DFT results

Compound  Symmetry  System  Theory  Remark  Defect concentration nd that lowers κL by 10% at 300 K [per cm³]  Defect concentration nd that lowers κL by 50% at 300 K [per cm³]
β-gallium oxide  -  oxygen vacancies, O site with CN = 4, charge q = 0, directional average  PBEsol (partly with r2SCAN force constants) + T-matrix and Boltzmann transport  the same calculation in r2SCAN missed its lab check; a lower structure may have been missed; this charge state may not be the stable one  4.4e+19  8.3e+20
wurtzite aluminum nitride  P63mc  Ga incorporated on the Al sublattice (Ga_Al), neutral defect, directionally averaged  r2SCAN + T-matrix and Boltzmann transport  this method missed its lab check  7e+18  1.2e+20
3C-SiC  F-43m  interstitial B, charge +3, no free-carrier scattering  r2SCAN + T-matrix and Boltzmann transport  this method missed its lab check on dopants that give free carriers; the defect's scattering is probably a little low; may not be converged in the phonon mesh  1.3e+19  4.3e+20
diamond cubic silicon  -  Na at an interstitial site (Na_i), defect charge +1, carrier-phonon scattering not included  r2SCAN + T-matrix and Boltzmann transport  this method missed its lab check on dopants that give free carriers  1.7e+19  3.2e+20